- Ho3Tm5N8 [R-3m]: r²SCAN E_form -2.10 eV/atom
- Ag3Zn4Al2 [C2/m]: r²SCAN E_form 0.01 eV/atom
- Ti2MnCoRh2Ga2 [P-4m2]: r²SCAN net magnetic moment μ 0.21 μB/atom
- Hf4Al2CN [P-3m1]: r²SCAN absorptive part ε_2 of the interband dielectric function averaged from 800 to 2500 nm 22
- Rb2CdSbH [P2_1/m]: r²SCAN+rVV10 shifted to the HSE06 gap static index of refraction (electronic only) 2.45, ion-clamped dielectric constant 5.99, refractive index at 589 nm 3.15, birefringence Δn at long wavelengths 0.512, birefringence Δn at 589 nm 1.261, direct optical absorption onset E_onset at 1 μm⁻¹ 2.20 eV
- YPt4Cu [F-43m]: r²SCAN average Bader volume of Y 13.9 Å^3, average Bader volume of Pt 18.8 Å^3, average Bader volume of Cu 14.6 Å^3
- Tl3Cd2F7 [I4/mmm]: r²SCAN average Bader volume of Tl 29.2 Å^3, average Bader volume of Cd 13.4 Å^3, average Bader volume of F 14.8 Å^3
- LiAc2RuO6 [P2_1/c]: r²SCAN ruthenium electric field gradient (V_zz) 0.56 ×10²¹ V/m², η of the EFG at Ru 0.87, absolute value of the nuclear quadrupole coupling constant of ruthenium 6.27 MHz, highest ν_NQR(Ru) 1.70 MHz